Compound  Symmetry  System  Theory  Remark  Result
CdO₆Zn₅  P31m  neutral cadmium antisite on the zinc site (CdZn) (site 2 of 2), 36-atom host supercell  r²SCAN  -  theoretical max. energy gap near E_F 0.816 eV; theoretical HOMO-LUMO gap 0.816 eV
AlMoN₂Ta₂  P4/nmm  neutral carbon interstitial (Cᵢ), 48-atom host supercell  MS1  -  D(E) averaged from about 0.4 eV below to about 0.4 eV above E_F 0.318 states/eV per atom
Ge₉Sn₇  P3m1  neutral tin vacancy (VSn) (site 7 of 7), in the germanium-rich limit, using a cell of 48 atoms  PET-OMat-S (machine-learned potential)  -  ΔE_f 1.82 eV
Cl₄ErNa  P2/c  -  HSE06  doubtful: the run may have ended in a false, metastable or unconverged electronic or spin state  theoretical energy gap 5.02 eV
AsInS₄  I4̄  germanium on the arsenic site (GeAs), substituted fraction x = 1/5  HSE06  -  theoretical max. energy gap near E_F 2.784 eV; theoretical HOMO-LUMO gap 0.093 eV; M_tot per cell 1 μ_B; maximum spin magnetic moment on a single atom 0.129 μ_B
(101̄0) copper disulphide surface  R3̄m  slab thickness = 8.4 Å  PBEsol  doubtful: the cells may differ in a second way, such as a distortion that only some of them made, so their differences needn't come from the stated change  vacuum work function 5.34 eV
Sn2SSe3  Cm  sheet, 2 layers  LAK  doubtful  ionization energy 6.29 eV
As₃In₅P₂  C2  nitrogen on the phosphorus site (NP), substituted fraction x = 1/6  PET-MAD-S 1.6 (machine-learned potential)  -  ΔE_sub 1.26 eV